Calculated properties

crystal	space group	functional	remark	energy relative to the I-42d order [meV/atom]
AlAgSe2	P-4m2	mBEEF	doubtful: it includes the strain energy of another functional's geometry	36.74